Calculated properties

* rhombohedral TiV4C5 [R-3m]: DFT (PBEsol) near-Fermi-level density of states (DOS, window half-width ≈ 0.2 eV) 0.419 states/eV per atom